First-principles data

Compound  Space group  measured  Method  Remark  E_f [eV atom⁻¹]
HfZrNbN3  P3m1, trigonal  -  r2SCAN  doubtful: it includes the strain energy of another functional's geometry  -1.65
Pt2CoNiSi4  Pm  -  PBE  -  -0.60
stannite Cu2HgSnSe4  I-42m  -  r2SCAN  -  -0.33
Sr2MnReO6  Fm-3m, cubic  -  PBE+U  -  -2.63
fluorite-type Al2Cu  -  Al2Cu (θ, I4/mcm): formation enthalpy = -40.2 kJ/mol  PBEsol  -  -0.18
TiCo4Ni3Si4  Pm  -  PET-OMat-S (machine-learned potential)  -  -0.48
ordered Hf0.5Ti0.5Ge  Amm2, orthorhombic  -  PBEsol  -  -0.53
NiCuAl3  P3m1, trigonal  -  SevenNet-l3i5 (machine-learned potential)  -  -0.43
SmMnB4  Pbam, orthorhombic  -  PBE  -  -0.57
ordered Mg0.4Cd0.4Hg0.2Se  R3m, rhombohedral  -  PBE+D3(BJ)  doubtful: it includes the strain energy of another functional's geometry  -0.72
Ge2SbScO5  P3m1, trigonal  -  LAK  doubtful: it includes the strain energy of another functional's geometry  -1.65
TiPtTe4  P2/m, monoclinic  -  MACE-MPA-0 (machine-learned potential)  doubtful: it includes the strain energy of another functional's geometry  -0.46